First-principles data

According to DFT-PBEsol, LaAgZnGa2 (I-4m2) has a bulk modulus B_0 of 86 GPa.
According to DFT-PBEsol, CuHg₂GaTe₂SeS (P1, #1) has a v_t (polycrystal) of 1.673 km/s and a Debye temperature derived from elastic moduli of 187.3 K.
At the LAK level, LaSb₂B₂N (I4/mmm, #139) shows a density of electronic states g(E) within roughly 0.2 eV on either side of the Fermi level of 0.292 states/eV per atom.
According to DFT-PBEsol, YAlN2 (P3m1) has a bulk modulus B_0 of 138 GPa.